First-principles data

Crystal  Symmetry  System  measured  Method  Remark  Result
Al₄AsS₃  I4/mmm, #139  uniaxially strained by +3.6% along [001]  -  r2SCAN  -  mean strain normal to the load axis -0.861 %
Cu₂SiS₃  Cmc2₁, #36  +2% [100] uniaxial strain, lateral dimensions fixed  -  r2SCAN  -  avg. NN distance rNN 2.182 angstrom; minimum first-shell distance around Si 2.107 angstrom; maximum first-shell bond length around silicon 2.256 angstrom
chalcopyrite copper gallium diselenide  I4̄2d, #122  biaxial ε∥ = +1%, (100) plane  unstrained CuGaSe2 (chalcopyrite, I-42d): band gap = 1.7 eV (direct)  HISS  -  calculated Eg^dir 1.934 eV; E_strain 1.240 meV per atom; average in-plane stress (tensile positive) 0.904 GPa
Y3Sc2InN6  C2/m  +2.4% uniaxial strain along [010]  -  HLE17  -  calculated Eg 1.1 eV
HgCd₂Te₃ (mercury cadmium telluride)  Pmn2₁, #31  lattice parameters set to PbCd₂Te₃ values  -  HSE06  -  calculated Eg^dir 1.508 eV
Hf₂Ru intermetallic  P3̄m1, #164  -  -  PBEsol  -  V/N 18 Å^3/atom
B19 MoIr  Pmma  +2% biaxial strain in the (001) plane, other dimensions held  unstrained MoIr (Pmma): band gap = 0 eV (a metal, no gap)  PBEsol  -  calculated Eg 0.0 eV
Sc2InAl2N5  C2/m  -  -  PBEsol  -  hole effective mass (harmonic mean over directions) 0.599 m₀; G_VRH 140.2 GPa; aggregate Young's modulus Y (VRH) 343.9 GPa; Hill-averaged Poisson ratio 0.226; longitudinal wave speed cL in a polycrystal 8.671 km s⁻¹
AuCu₄In intermetallic  F4̄3m, #216  -  -  PBEsol  -  V/N 14 Å^3/atom
Hf₂SnS₄Se₂  Cm, #8  -  -  rVV10  -  ΔHf -1.1 eV/atom
KNaSn2Cl6  R3  -  -  r2SCAN  without LO-TO splitting  highest-frequency Γ mode without LO–TO splitting 265 cm^-1
TiNbMoAl intermetallic  P4mm, #99  -  -  PBEsol  -  θD^el 438.6 K
SnB₂ZrS₃O₃  P1, #1  -  -  PBEsol  -  static dielectric constant ε0 14
Cs2CdZrO4  I-4  -  -  LDA  -  wavenumber of the lowest-lying optical phonon at the Brillouin zone centre (negative if imaginary) 59.62 cm^-1
RuPtP (ruthenium platinum phosphide)  F4̄3m, #216  -  -  PET-OMAD-S (machine-learned potential)  -  longitudinal wave speed cL in a polycrystal 5.227 km s⁻¹; speed of sound (shear waves, polycrystal) 2.462 km s⁻¹; θD^el 340.6 K
SrIn₂SnO₆ (strontium indium tin oxide)  R3, #146  -  -  LDA  -  V/N 13 Å^3/atom
Ga2SSe2  Imm2  -  -  PBEsol  without LO-TO splitting  highest-frequency Γ mode without LO–TO splitting 374 cm^-1
Sn₆SiO₈  F4̄3m, #216  pressurized to 2.5 GPa  -  PBEsol  without LO-TO splitting  highest-frequency Γ mode without LO–TO splitting 856 cm^-1
PdInSn intermetallic  Ima2, #46  -  -  PBEsol  -  density of electronic states g(E) within roughly 0.2 eV on either side of the Fermi level 0.349 states/eV per atom
Ga5NP3As  R3m  -  -  MS0  doubtful: it includes the strain energy of another functional's geometry  ΔHf -0.3 eV/atom
K₂Mg₂SbP  P4mm, #99  (1,1) superlattice  -  LDA  doubtful  hole effective mass (harmonic mean over directions) 0.559 m₀
BiAlO₃ (bismuth aluminum oxide)  P4mm, #99  -  -  CAM-B3LYP  -  calculated Eg 5.8 eV
B₃PAsSb  Cm, #8  -  -  PET-OMat-S (machine-learned potential)  -  θD^el 622.6 K
W₂CoIrNi₂Si₆  Fmm2, #42  -  -  HSE06  -  ΔHf -0.2 eV/atom
YCrF₆ (yttrium chromium fluoride)  Fm3̄m, #225  -  -  r2SCAN  -  wavenumber of the lowest-lying optical phonon at the Brillouin zone centre (negative if imaginary) -27.35 cm^-1
Mg₂AgPtSb₂ (magnesium silver platinum antimonide)  P4̄m2, #115  -  -  HSE06  -  density of electronic states g(E) within roughly 0.4 eV on either side of the Fermi level 0.272 states/eV per atom
Sn₂Ge₄SiC  Fmm2, #42  +2.4% [001] uniaxial strain, lateral dimensions fixed  -  r2SCAN  -  density of electronic states g(E) within roughly 0.2 eV on either side of the Fermi level 0.035 states/eV per atom; E_strain 5.075 meV per atom; uniaxial normal stress (compression negative) 3.047 GPa
Si₂SO₃  C2, #5  -  -  AFQMC  -  crystal binding energy relative to isolated atoms 5.877 eV/atom
Ba₄SbI₂Cl₃  Cm, #8  -  -  r2SCAN  doubtful: differences from other cells or methods may come from unequal k-meshes, smearings or other settings  mean electronic dielectric constant ε∞ 3.727
Zr2Pd4HgAu  Cmmm  -  -  RPA@r2SCAN  -  ΔHf -0.7 eV/atom
ordered CdSe₀.₂₅Te₀.₇₅  I4̄2m, #121  -  -  Stillinger-Weber (force field)  without LO-TO splitting  highest-frequency Γ mode without LO–TO splitting 230 cm^-1
TiSi5C6  P3m1  -  -  PBEsol  -  bulk modulus 210 GPa